Calculated properties

GaAlPSb in P3m1
functional: PET-OMAD-S (machine-learned potential)
Voigt–Reuss–Hill shear modulus: 29.83 GPa
aggregate Young's modulus Y (VRH): 76.82 GPa
elastic stiffness constant C11: 97.64 GPa
elastic stiffness constant C12: 43.69 GPa
elastic stiffness constant C13: 32.32 GPa
elastic stiffness constant C33: 132.3 GPa

TiSn2PtSe8 in Cm
functional: SCAN+rVV10
electronic DOS in a window of about ±0.4 eV centered on the Fermi energy: 0.240 states/eV per atom